* gaseous GeCl3(dmp), name: trichloro(3-dimethylaminopropyl)germane: ωB97M-V without VV10//ωB97X-D3(BJ) (remark: not checked against measurements) orientationally averaged static electronic polarizability 21.0 Å³
* gaseous ZrCl(NH2), name: amidochlorozirconium: ωB97M-V without VV10//ωB97X-D3(BJ) (remark: not checked against measurements; a ground state's spin is unsure) orientationally averaged static electronic polarizability 14.7 Å³
* gaseous TaOI, name: iodooxotantalum: ωB97M-V without VV10//ωB97X-D3(BJ) (remark: not checked against measurements; a ground state's spin is unsure) orientationally averaged static electronic polarizability 14.0 Å³
* gaseous RhCp(CO)(N2), name: carbonyl(cyclopentadienyl)(dinitrogen)rhodium: ωB97M-V without VV10//ωB97X-D3(BJ) (remark: not checked against measurements) orientationally averaged static electronic polarizability 17.6 Å³
* gaseous PO(OMe), name: methoxooxophosphorus: ωB97M-V without VV10//ωB97X-D3(BJ) (remark: not checked against measurements) orientationally averaged static electronic polarizability 6.36 Å³
* gaseous Sn(NEtMe), name: (ethylmethylamido)tin: ωB97M-V without VV10//ωB97X-D3(BJ) (remark: not checked against measurements) orientationally averaged static electronic polarizability 15.0 Å³
* gaseous MoBr2(CO)3, name: dibromotricarbonylmolybdenum: ωB97M-V without VV10//ωB97X-D3(BJ) (remark: not checked against measurements; a ground state's spin is unsure) orientationally averaged static electronic polarizability 20.1 Å³
* gaseous S2Cl2, name: disulfur dichloride: ωB97M-V without VV10//ωB97X-D3(BJ) (remark: not checked against measurements) orientationally averaged static electronic polarizability 11.2 Å³
* gaseous SiF2(SMe), name: difluoro(methanethiolato)silicon: ωB97M-V without VV10//ωB97X-D3(BJ) (remark: not checked against measurements) orientationally averaged static electronic polarizability 9.33 Å³
* gaseous TaH2Cl, name: chlorodihydridotantalum: ωB97M-V without VV10//ωB97X-D3(BJ) (remark: not checked against measurements) orientationally averaged static electronic polarizability 9.52 Å³
* gaseous Ir(Me-amd)(C2H4)2, name: (N,N'-dimethylacetamidinato)bis(ethylene)iridium: ωB97M-V without VV10//ωB97X-D3(BJ) (remark: not checked against measurements) orientationally averaged static electronic polarizability 22.7 Å³
* gaseous Cu(vtms), name: (vinyltrimethylsilane)copper: ωB97M-V without VV10//ωB97X-D3(BJ) (remark: not checked against measurements) orientationally averaged static electronic polarizability 20.6 Å³
* gaseous Rh(MeCp)2, name: bis(methylcyclopentadienyl)rhodium: ωB97M-V without VV10//ωB97X-D3(BJ) (remark: not checked against measurements) orientationally averaged static electronic polarizability 24.5 Å³
* gaseous GeMe3(CF3), name: trimethyl(trifluoromethyl)germane: ωB97M-V without VV10//ωB97X-D3(BJ) (remark: not checked against measurements) orientationally averaged static electronic polarizability 12.4 Å³
* gaseous SiMe3(OtBu), name: (tert-butoxy)trimethylsilane: ωB97M-V without VV10//ωB97X-D3(BJ) (remark: not checked against measurements) orientationally averaged static electronic polarizability 17.3 Å³
* gaseous GeMe3F, name: fluorotrimethylgermane: ωB97M-V without VV10//ωB97X-D3(BJ) (remark: not checked against measurements) orientationally averaged static electronic polarizability 10.2 Å³
* gaseous MoMe6, name: hexamethylmolybdenum: ωB97M-V without VV10//ωB97X-D3(BJ) (remark: not checked against measurements) orientationally averaged static electronic polarizability 20.4 Å³
* gaseous Mo(CO), name: carbonylmolybdenum: ωB97M-V without VV10//ωB97X-D3(BJ) (remark: not checked against measurements) orientationally averaged static electronic polarizability 12.6 Å³
* gaseous As2H4, name: diarsane: ωB97M-V without VV10//ωB97X-D3(BJ) (remark: not checked against measurements) orientationally averaged static electronic polarizability 10.5 Å³
* gaseous Ca(O2CH)2, name: bis(formato)calcium: ωB97M-V without VV10//ωB97X-D3(BJ) (remark: not checked against measurements) orientationally averaged static electronic polarizability 8.33 Å³
* gaseous InH(NMe3), name: hydrido(trimethylamine)indium: ωB97M-V without VV10//ωB97X-D3(BJ) (remark: not checked against measurements) orientationally averaged static electronic polarizability 15.6 Å³
* gaseous AlFBr, name: bromofluoroaluminium: ωB97M-V without VV10//ωB97X-D3(BJ) (remark: not checked against measurements) orientationally averaged static electronic polarizability 8.03 Å³
* gaseous WF5(OtBu), name: (tert-butoxo)pentafluorotungsten: ωB97M-V without VV10//ωB97X-D3(BJ) (remark: not checked against measurements) orientationally averaged static electronic polarizability 15.2 Å³
* gaseous SnS2, name: tin disulfide: ωB97M-V without VV10//ωB97X-D3(BJ) (remark: not checked against measurements) orientationally averaged static electronic polarizability 12.7 Å³